Calculated properties

Formula & Symmetry & Method & Result \\
\hline
Mn2CoPd & P4/mmm, no. 123 & r2SCAN & n(Mn 3d) per atom summed over filled states 5.6; DOS-weighted average of E − E_F over occupied Mn 3d states -2.20 eV; n(Co 3d) per atom summed over filled states 7.9; DOS-weighted average of E − E_F over occupied Co 3d states -1.58 eV; n(Pd 4d) per atom summed over filled states 9.4; DOS-weighted average of E − E_F over occupied Pd 4d states -3.29 eV \\
CrFeP & P21/m, no. 11 & r2SCAN & largest magnetic moment from the spin density integrated over an atomic sphere 2.71 μ_B \\